Simulation summary

Q: What does PBE0-D3(BJ)//ωB97X-D3(BJ) give for gaseous ScCl3(AsH3) (name: (arsine)trichloroscandium) (remark: not checked against measurements)?
A: The IE_v is 10.56 eV, the adiabatic ionization energy (AIE) is 9.70 eV, the vertical first electron affinity is 0.49 eV, the adiabatic EA is 1.19 eV and the E(neutral) − E(anion) at the anion's equilibrium geometry is 1.71 eV.

Q: What does ωB97M-V//ωB97X-D3(BJ) give for gaseous SnMe3(NEt2) (name: (diethylamido)trimethyltin) (remark: not checked against measurements)?
A: The IE_v is 7.45 eV and the adiabatic ionization energy (AIE) is 6.89 eV.

Task: estimate the PBE0-D3(BJ)//ωB97X-D3(BJ) result for gaseous SnMeCl (name: chloro(methyl)tin) (remark: not checked against measurements).
Answer: IE_v 8.70 eV, adiabatic ionization energy (AIE) 8.43 eV, vertical first electron affinity 1.05 eV, adiabatic EA 1.21 eV and E(neutral) − E(anion) at the anion's equilibrium geometry 1.29 eV

Q: What does ωB97M-V//ωB97X-D3(BJ) give for gaseous W(C6H6)(CO)3 (name: (benzene)tricarbonyltungsten) (remark: not checked against measurements)?
A: The IE_v is 7.19 eV, the adiabatic ionization energy (AIE) is 7.03 eV, the adiabatic EA is 0.28 eV and the E(neutral) − E(anion) at the anion's equilibrium geometry is 0.95 eV.

Q: What does CCSD(T)//ωB97X-D3(BJ) give for gaseous Mg(SH)2 (name: bis(sulfanyl)magnesium) (remark: not checked against measurements)?
A: The IE_v is 9.71 eV, the adiabatic ionization energy (AIE) is 9.42 eV, the vertical first electron affinity is 0.36 eV, the adiabatic EA is 0.92 eV and the E(neutral) − E(anion) at the anion's equilibrium geometry is 1.62 eV.

Task: estimate the r2SCAN-D4//ωB97X-D3(BJ) result for gaseous Al(MeCp)Me2 (name: dimethyl(methylcyclopentadienyl)aluminium) (remark: not checked against measurements).
Answer: IE_v 7.55 eV and adiabatic ionization energy (AIE) 7.42 eV

Q: What does ωB97M-V//ωB97X-D3(BJ) give for gaseous TaCl3I (name: trichloroiodotantalum) (remark: not checked against measurements)?
A: The IE_v is 7.48 eV, the adiabatic ionization energy (AIE) is 7.15 eV and the adiabatic EA is 2.14 eV.

Task: estimate the B2GP-PLYP-D3(BJ)//ωB97X-D3(BJ) result for gaseous Ru(CO)4 (name: tetracarbonylruthenium) (remark: not checked against measurements).
Answer: IE_v 8.61 eV, adiabatic ionization energy (AIE) 7.79 eV, vertical first electron affinity 1.41 eV, adiabatic EA 1.96 eV and E(neutral) − E(anion) at the anion's equilibrium geometry 2.42 eV

Q: What does B2GP-PLYP-D3(BJ)//ωB97X-D3(BJ) give for gaseous FeH (name: iron monohydride) (remark: not checked against measurements; spin-contaminated)?
A: The IE_v is 7.19 eV, the adiabatic ionization energy (AIE) is 7.20 eV, the vertical first electron affinity is 0.78 eV and the adiabatic EA is 0.86 eV.

Task: estimate the B2GP-PLYP-D3(BJ)//ωB97X-D3(BJ) result for gaseous SbH3 (name: antimony trihydride) (remark: not checked against measurements).
Answer: IE_v 9.79 eV and adiabatic ionization energy (AIE) 9.21 eV

Task: estimate the B2GP-PLYP-D3(BJ)//ωB97X-D3(BJ) result for gaseous BaCl (name: barium monochloride) (remark: not checked against measurements).
Answer: IE_v 5.00 eV, adiabatic ionization energy (AIE) 5.00 eV, vertical first electron affinity 0.88 eV, adiabatic EA 0.95 eV and E(neutral) − E(anion) at the anion's equilibrium geometry 0.94 eV

Task: estimate the PBE0-D3(BJ)//ωB97X-D3(BJ) result for gaseous InH2Cl (name: chlorodihydridoindium) (remark: not checked against measurements).
Answer: IE_v 10.45 eV, adiabatic ionization energy (AIE) 10.02 eV, vertical first electron affinity 0.49 eV, adiabatic EA 1.08 eV and E(neutral) − E(anion) at the anion's equilibrium geometry 1.95 eV

Task: estimate the r2SCAN-D4//ωB97X-D3(BJ) result for gaseous SnH (name: tin monohydride) (remark: not checked against measurements).
Answer: IE_v 7.46 eV, adiabatic ionization energy (AIE) 7.47 eV, vertical first electron affinity 1.30 eV, adiabatic EA 1.32 eV and E(neutral) − E(anion) at the anion's equilibrium geometry 1.31 eV

Task: estimate the r2SCAN-D4//ωB97X-D3(BJ) result for gaseous ReO3 (name: rhenium trioxide).
Answer: IE_v 11.17 eV

Q: What does B2GP-PLYP-D3(BJ)//ωB97X-D3(BJ) give for gaseous Mo(NtBu)(OH)2 (name: (tert-butylimido)dihydroxomolybdenum) (remark: not checked against measurements; a ground state's spin is unsure)?
A: The IE_v is 6.85 eV, the adiabatic ionization energy (AIE) is 6.64 eV, the vertical first electron affinity is 0.17 eV and the adiabatic EA is 0.85 eV.

Task: estimate the PBE0-D3(BJ)//ωB97X-D3(BJ) result for gaseous TiF2(NH3) (name: amminedifluorotitanium) (remark: not checked against measurements).
Answer: IE_v 6.76 eV, adiabatic ionization energy (AIE) 6.46 eV, vertical first electron affinity 0.29 eV, adiabatic EA 0.37 eV and E(neutral) − E(anion) at the anion's equilibrium geometry 0.38 eV

Q: What does CCSD(T)//ωB97X-D3(BJ) give for gaseous MoO2S (name: dioxosulfidomolybdenum) (remark: not checked against measurements)?
A: The IE_v is 9.82 eV, the adiabatic ionization energy (AIE) is 9.55 eV, the vertical first electron affinity is 3.04 eV, the adiabatic EA is 3.38 eV and the E(neutral) − E(anion) at the anion's equilibrium geometry is 3.64 eV.

Task: estimate the r2SCAN-D4//ωB97X-D3(BJ) result for gaseous SbMe2(iPr) (name: isopropyldimethylantimony) (remark: not checked against measurements).
Answer: IE_v 8.00 eV and adiabatic ionization energy (AIE) 7.56 eV

Task: estimate the PBE0-D3(BJ)//ωB97X-D3(BJ) result for gaseous PH2(vinyl) (name: vinylphosphine) (remark: not checked against measurements).
Answer: IE_v 9.63 eV and adiabatic ionization energy (AIE) 8.53 eV

Task: estimate the r2SCAN-D4//ωB97X-D3(BJ) result for gaseous SnMeBr2 (name: dibromo(methyl)tin) (remark: not checked against measurements).
Answer: IE_v 8.40 eV, adiabatic ionization energy (AIE) 7.65 eV, vertical first electron affinity 2.32 eV, adiabatic EA 3.05 eV and E(neutral) − E(anion) at the anion's equilibrium geometry 3.37 eV

Task: estimate the CCSD(T)//ωB97X-D3(BJ) result for gaseous AsHMe2 (name: dimethylarsine).
Answer: IE_v 9.10 eV and adiabatic ionization energy (AIE) 8.43 eV

Q: What does r2SCAN-D4//ωB97X-D3(BJ) give for gaseous CH2=CMeCOOMe (name: methyl methacrylate) (remark: this method's mean absolute error is over its lab check's limit)?
A: The IE_v is 9.56 eV.

Task: estimate the CCSD(T)//ωB97X-D3(BJ) result for gaseous Si(nPr)(OMe)2 (name: dimethoxo(propyl)silicon) (remark: not checked against measurements).
Answer: IE_v 7.12 eV, adiabatic ionization energy (AIE) 5.77 eV, vertical first electron affinity 0.45 eV, adiabatic EA 1.23 eV and E(neutral) − E(anion) at the anion's equilibrium geometry 1.97 eV

Q: What does CCSD(T)//ωB97X-D3(BJ) give for gaseous BH(NH2) (name: amidohydridoboron) (remark: not checked against measurements)?
A: The IE_v is 8.05 eV and the adiabatic ionization energy (AIE) is 6.92 eV.